RbZn4(BO3)3 (P2/c) was studied in r2SCAN meta-GGA, where its ΔHf equals -2.14 eV atom⁻¹.
ScRuP (Pnma) was studied in r2SCAN meta-GGA, where its bulk elastic modulus equals 185 GPa.
The (11-20) surface plane of FeCo6 (R-3) was studied in r2SCAN meta-GGA, where its surface energy σ equals 2.67 J/m2.
Within r2SCAN meta-GGA, ordered W0.5Mo0.5C (P-6m2) is found to have a net magnetic moment μ of 0.00 μ_B/atom.
Within r2SCAN meta-GGA, Gd2SiI2 (R-3m) is found to have a bulk elastic modulus of 18 GPa.
Within r2SCAN meta-GGA, BaMg2O3 (Cmc21) is found to have a hole self-trapping energy of 0.55 eV, an energy of the self-trapped hole level above the valence band maximum of 1.48 eV and a depth of the self-trapped hole level on O of 1.48 eV.
TlAgCd2Se4 (I-42m) was studied in QSGW, where its lowest direct quasiparticle bandgap at the QSGW level equals 1.00 eV.
Within r2SCAN meta-GGA, TiRu3O8 (Immm) is found to have a bulk elastic modulus of 255 GPa.
Al2SnO4 (Ama2) was studied in HSE06 hybrid DFT, where its ΔHf equals -2.54 eV atom⁻¹.
Within r2SCAN+rVV10, monoclinic NiP2 (C2/c) is found to have a shear modulus of elasticity of 77 GPa and a Young's modulus of 192 GPa.
Within r2SCAN+rVV10, In3Te4 (R-3m) is found to have a ρλ product of 40.4 10⁻¹⁶ Ω m², a (ρλ)_min (best transport axis) of 30.1 10⁻¹⁶ Ω m², a product of bulk resistivity and mean free path along the least favourable axis of 130.6 10⁻¹⁶ Ω m² and a current spin polarisation (positive for majority spin) of 0.00 %.
Within r2SCAN meta-GGA, BaPt3Ga5 (Cmcm) is found to have an atomic volume of 19.5 Å3/atom.
Within r2SCAN meta-GGA, the (001) surface of Zr2SeS2 (C2/m) is found to have an electron work function of 3.22 eV.
The (010) surface plane of MgB (Cmcm) was studied in r2SCAN meta-GGA, where its surface energy σ equals 0.92 J/m2.
Zr8Mo15O60(SO4) (Cm) was studied in rev-vdW-DF2, where its atomic volume equals 16.3 Å3/atom.
The (131) surface plane of Sc3Te (Cmcm) was studied in r2SCAN+rVV10, where its electron work function equals 3.40 eV.
Within r2SCAN meta-GGA, Zr6FeTe2 (P-62m) is found to have a calculated density of 7.42 g/cm^3, a formation energy with respect to competing phases of -7 meV atom⁻¹, a cohesive energy of the solid of 5.36 eV atom⁻¹ and a Fermi-level density of states of 0.58 per eV per atom.
BaAg2GeS4 (I-42m) was studied in HSE06 hybrid DFT, where its computed smallest direct gap equals 2.23 eV, its calculated density equals 4.81 g/cm^3 and its formation energy with respect to competing phases equals -44 meV atom⁻¹. As measured, it has a density of 4.898 g/cm³ (tetragonal, calculated from X-ray cell).
AgBiTe (C2/m) (compare: mixture) was studied in LDA against the same mixture relaxed again, where its LDA energy relative to the mixture of competing phases equals 113 meV atom⁻¹.
The (114) surface of ZrTiSb (I4/mmm) was studied in r2SCAN meta-GGA, where its surface energy σ equals 1.45 J/m2.
Within the study of adsorption in HSE06 (starting from r2SCAN+rVV10's structures), the (001) surface plane of Y10S19 (P42/n) is found to have a hybrid-DFT (HSE06) adsorption energy for *O of 1.09 eV, a hybrid-DFT (HSE06) adsorption energy for *S of 0.34 eV and an oxygen adsorption energy minus sulfur adsorption energy with the HSE06 hybrid functional of 0.75 eV.
Within r2SCAN+rVV10, Ra4CoO6 (R-3c) is found to have a shear modulus of elasticity of 38 GPa and a Young's modulus of 98 GPa.
Within r2SCAN meta-GGA, the (20-1) surface plane of W3GaAl3Ge2 (C2) is found to have an electron work function of 4.57 eV.
Within r2SCAN meta-GGA, the (131) surface of LuNiSi2 (Cmcm) (no spin) is found to have a surface energy σ of 1.46 J/m2.